## cubic BAs, Al<sub>i</sub>
DD-RSH-CAM results
remark: this charge state isn't settled
d<sub>min</sub>(Al–B), q = +2: 2.12 Å
d<sub>min</sub>(Al–B), q = +1: 2.10 Å
d<sub>min</sub>(Al–B), q = 0: 2.10 Å